Mg$_4$TeSe$_3$ [No. 160], (11$\bar{2}$0) surface plane, 10.8 Å thick
functional: SCAN
calculated band gap: 2.68 eV

2H-SnS2 [P-3m1], sheet, 2 layers
functional: RPBE+D3(BJ)
calculated band gap: 1.56 eV
observed: SnS2 (P-3m1): band gap = 2.27 eV (monolayer)

CuAu-ordered GaAlAs$_2$
functional: HSEsol
calculated band gap: 1.62 eV

Pb$_3$S$_2$Se [No. 164], (10$\bar{1}$0) surface plane, 3.7 Å thick
functional: TPSS
calculated band gap: 0.86 eV

monoclinic NaOH
functional: MS2
calculated band gap: 3.41 eV

Hg$_2$Cd$_2$SSe$_3$ [No. 6]
functional: LDA (VWN)
calculated band gap: 0.00 eV

L10 NiFe [P4/mmm], (110) surface, 3.5 Å film
functional: r²SCAN
calculated band gap: 0.00 eV

MnFeSeTe [Pmm2], sheet, 1 layer
functional: DFT-LDA
calculated band gap: 0.00 eV

HgMgLu$_4$S$_8$ [No. 216]
functional: HSEsol
calculated band gap: 1.75 eV

3C-SiC [F-43m], (110) surface, 7.8 Å film, hydrogen-capped
functional: PBE0@PBE
calculated band gap: 3.69 eV
observed: bulk SiC (3C, F-43m): band gap = 2.2 eV (298 K)

Sn$_2$SiGe$_3$ [No. 8], (010) surface plane, slab thickness 6.4 Å, H-passivated
functional: HSE
calculated band gap: 1.91 eV

TaCrN2 [P3m1]
functional: r²SCAN
calculated band gap: 0.00 eV